Simulation summary

IrTe (R-3m) by DFT-r2SCAN → E_form 0.08 eV atom⁻¹